Computed values

formula; symmetry; case; method; remark; result
TaNbNi4Al6; I4/mmm; -; HISS; -; DOS near E_F (about ±0.4 eV) 0.262 states/eV per atom
Ga2PtHf; Cmcm, no. 63; -; rev-vdW-DF2; -; DOS near E_F (about ±0.4 eV) 0.363 states/eV per atom
Ga2Al5P4Bi3; R3m, no. 160; -; r2SCAN meta-GGA; -; DOS near E_F (about ±0.4 eV) 0.082 states/eV per atom
V2CAsP; P2/m, no. 10; -; HSE06+D3(BJ); -; "DOS near E_F (about ±0.4 eV) 0.296 states/eV per atom; maximum phonon frequency at Γ (simulation cell) 711.5 1/cm"
Ti2PSe2; C2/m; -; vdW-DF3-opt1; -; DOS near E_F (about ±0.4 eV) 0.392 states/eV per atom
GaAlW4; Cmmm, no. 65; -; SG4; doubtful: the average over energy may be far from the value at the Fermi level itself, and can even change the other way; DOS near E_F (about ±0.4 eV) 0.645 states/eV per atom
Zr6AlGa2N3; C2/m; -; r2SCAN meta-GGA; -; "DOS near E_F (about ±0.4 eV) 0.355 states/eV per atom; maximum phonon frequency at Γ (simulation cell) 509.2 1/cm; energy of mixing ΔE_mix (reference states: Zr2GaN and Zr2AlN, both in space group R-3m) 4.288 meV atom⁻¹"
TiNb5W2Al4; I4mm; +1.2% shear strain between [110] and [001]; r2SCAN+SOC; -; "DOS near E_F (about ±0.4 eV) 0.672 states/eV per atom; total energy per atom referenced to zero strain 0.509 meV atom⁻¹; shearing stress (τ) 0.831 GPa"
GaAlY6N2; Fm-3m, no. 225; -; vdW-DF3-opt2; -; "DOS near E_F (about ±0.4 eV) 0.381 states/eV per atom; maximum phonon frequency at Γ (simulation cell) 441.5 1/cm; energy of mixing ΔE_mix (reference states: Y3GaN and Y3AlN, both in space group Pm-3m) 0.413 meV atom⁻¹"
SmOBr (samarium oxybromide); P4/nmm, no. 129; -; GAM; -; "DOS near E_F (about ±0.4 eV) 2.579 states/eV per atom; spin polarization ratio near the Fermi energy 98.72 %; maximum spin magnetic moment on a single atom 5.392 Bohr magnetons"
SnCu; P2/m, no. 10; -; r2SCAN meta-GGA; doubtful: it relaxed to a cell whose proportions differ from the given one's by over 8%; DOS near E_F (about ±0.4 eV) 0.376 states/eV per atom
V3ScO4Cl4; Fmm2, no. 42; -; rVV10; -; "DOS near E_F (about ±0.4 eV) 0.489 states/eV per atom; spin polarization ratio near the Fermi energy 99.98 %; maximum spin magnetic moment on a single atom 1.625 Bohr magnetons; energy of mixing ΔE_mix (reference states: ScOCl and VOCl, both in space group Pmmn) 7.922 meV atom⁻¹"
Sr2Ni2In5Sn; C2; -; r2SCAN meta-GGA; -; "DOS near E_F (about ±0.4 eV) 0.484 states/eV per atom; maximum phonon frequency at Γ (simulation cell) 220.4 1/cm"
Ti3C2Ge; P63/mmc; +0.8% biaxial strain in the (0001) plane; HISS+SOC; -; DOS near E_F (about ±0.4 eV) 0.254 states/eV per atom
AlCuPt2; P4/mmm, no. 123; -; r2SCAN+SOC; -; DOS near E_F (about ±0.4 eV) 0.214 states/eV per atom
ZrLu2P3; I4/mmm, no. 139; -; DFT (PBEsol); doubtful: it relaxed to a cell whose proportions differ from the given one's by over 8%; "DOS near E_F (about ±0.4 eV) 0.262 states/eV per atom; maximum phonon frequency at Γ (simulation cell) 325.2 1/cm"
TiWSe3Te; P3m1, no. 156; -1.5% isotropic strain within the (0001) plane; rev-vdW-DF2; -; "DOS near E_F (about ±0.4 eV) 0.431 states/eV per atom; total energy per atom referenced to zero strain 5.130 meV atom⁻¹; half-trace of the in-plane stress tensor (compression negative) -2.315 GPa"
RuMnYSi2; I-4m2, no. 119; -; r2SCAN+rVV10; -; "DOS near E_F (about ±0.4 eV) 0.321 states/eV per atom; spin polarization ratio near the Fermi energy 16.69 %; maximum spin magnetic moment on a single atom 3.084 Bohr magnetons; energy of mixing ΔE_mix (reference states: YMn2Si2 and YRu2Si2, both in space group I4/mmm) -43.99 meV atom⁻¹"
Nb2Ta2Hf4Si3Ge; C2, no. 5; -; r2SCAN meta-GGA; -; "DOS near E_F (about ±0.4 eV) 0.448 states/eV per atom; maximum phonon frequency at Γ (simulation cell) 366.9 1/cm; energy of mixing ΔE_mix (reference states: Hf2TaNbGe2 and Hf2TaNbSi2, both in space group Immm) -0.323 meV atom⁻¹"
Ni6TaSi4; P-6m2, no. 187; -; r2SCAN+rVV10; -; DOS near E_F (about ±0.4 eV) 0.443 states/eV per atom
Al3Ga2O8; C2/m, no. 12; -; DFT-LDA; -; DOS near E_F (about ±0.4 eV) 0.386 states/eV per atom
L12 PbPd3; -; -; WC; -; DOS near E_F (about ±0.4 eV) 0.447 states/eV per atom
AgPd; P4/mmm; 3 + 3 superlattice; HSE12s; -; DOS near E_F (about ±0.4 eV) 0.560 states/eV per atom
Ge5C; P21; +1.5% uniaxial strain along [010]; DFT (PBEsol); -; DOS near E_F (about ±0.4 eV) 0.327 states/eV per atom